Al6Fe5 (space group Immm, orthorhombic) by r2SCAN -> net moment 0.67 μB/atom
TiCeGe (space group P4/nmm, tetragonal), (100) facet, d_slab = 4.0 Å by GAM -> net moment 0.90 μB/atom
Co2Si3 (space group P-3m1, trigonal), (0001) facet, d_slab = 13.9 Å by PBEsol -> net moment 0.08 μB/atom
MnAuCuAl (space group F-43m), (110) surface, 4.3 Å film by PBEsol -> net moment 1.08 μB/atom
PtNi2F8 (space group C2/m, monoclinic), (001) facet, d_slab = 4.2 Å by PBEsol (remark: not the ground state) -> net moment 0.36 μB/atom
nickel(II) metavanadate (space group Amm2, orthorhombic), (010) facet, d_slab = 8.0 Å by PBEsol+U -> net moment 0.22 μB/atom
SnAlMn4C2 (space group P-6m2, hexagonal) by HSE06 (remark: not the ground state) -> net moment 1.35 μB/atom
Fe5Mn3 (space group R-3m, rhombohedral), (11-20) facet, d_slab = 6.1 Å by r2SCAN (remark: doubtful: the cells may be in different spin or electronic states, so their differences needn't come from the stated change) -> net moment 2.46 μB/atom
Pd2Co3Fe (space group P-3m1, trigonal) by HSEsol -> net moment 1.62 μB/atom
xenotime-type dysprosium orthoarsenate, (110) facet, d_slab = 5.0 Å by SOGGA -> net moment 0.83 μB/atom
NiSrBaF6 (space group P3m1, trigonal) by rev-vdW-DF2+SOC -> net moment 0.22 μB/atom
InPu (space group P4/mmm, tetragonal), (110) facet, d_slab = 6.6 Å by r2SCAN -> net moment 2.91 μB/atom
CrMn2Ni (space group P4/mmm), (110) surface, 8.2 Å film by PBEsol (remark: doubtful) -> net moment 1.07 μB/atom
Mn4RhCo3 (space group I4/mmm), (100) surface, 6.1 Å film by HSE06 -> net moment 2.79 μB/atom
L12 Ni3Pt (space group Pm-3m, cubic) by HSE06 -> net moment 0.71 μB/atom; vs expt.: saturation moment per atom 0.415 μB (Cu3Au type, 0 K, ordered state)
AuAg3Pd2Cr2 (space group Fmmm, orthorhombic) by r2SCAN -> net moment 1.09 μB/atom